Computed values

When CSi3 (P3m1) (+1% biaxial strain in the (0001) plane) is calculated with SevenNet-0 (machine-learned potential), the cell volume per atom is 14 Å^3/atom.
We ran PET-MAD-S 1.6 (machine-learned potential) on orthorhombic NiGe (Pnma) (+1% biaxial strain in the (001) plane) and found that its energy relative to the unstrained structure is 1.606 meV/atom and its half-trace of the in-plane stress tensor (compression negative) is 1.905 GPa.
When cadmium manganese zinc telluride (CdMn2ZnTe4) (Cm) is calculated with GGA-PBEsol, the net magnetic moment μ is 1.2 μB/atom.
When InAlAsP (Pmm2) is calculated with GGA-PBEsol, the heat of formation is -0.3 eV/atom.
When cadmium mercury zinc sulfide (Cd2HgZn2S5) (Cm) is calculated with Stillinger-Weber (force field) (remark: without LO-TO splitting), the highest Γ-point phonon frequency is 450 cm^-1.
We ran PBE+D3(BJ) on LiSbF2Br2 (Pmn21) and found that its theoretical density is 4.552 g/cm3, its mean NN distance is 2.239 Å, its a-axis length is 3.914 Å, its lattice parameter b is 6.657 Å, its unit cell dimension c is 9.142 Å and its average of the 5 shortest interatomic distances from the Li site is 2.397 Å.
When cuprite cuprous oxide (-1.2% biaxial strain in the (111) plane) is calculated with optB88-vdW, the energy relative to the unstrained structure is -0.159 meV/atom and the half-trace of the in-plane stress tensor (compression negative) is 0.088 GPa.
We ran PBE+U on sodium copper nickel fluoride (NaCu2NiF7) (C2/c) and found that its net magnetic moment μ is 0.0 μB/atom.
When LaGa2 intermetallic (P6/mmm) (on the lattice of LaCu2) is calculated with GGA-PBEsol, the mean NN distance is 2.678 Å and the average of the 3 shortest interatomic distances from the Ga site is 2.465 Å.
When hafnium titanium silicide (HfTi3Si4) (Pmmm) (+2% uniaxial strain along [010]) is calculated with GGA-PBEsol, the longest Si bond length in the first coordination shell is 2.921 Å and the mean transverse strain ε_trans is -0.596 %.
We ran r²SCAN on iodine pentoxide (P21/c) and found that its electron effective mass is 0.83 mₑ.
When cadmium zinc oxide (CdZn4O5) (Cm) is calculated with PET-OMat-S (machine-learned potential), the cell volume per atom is 13 Å^3/atom.